DFT results

## monoclinic C₆H₄N₄S₃ (space group #14)
r2SCAN+rVV10 results
energy above hull (E_hull): 361 meV atom⁻¹
E_coh: 4.72 eV per atom
density: 1.71 g/cm^3

## Y3ZnN (space group Pnma)
r2SCAN results
ρλ figure of merit along the worst transport axis: 174 ×10⁻¹⁶ Ω m²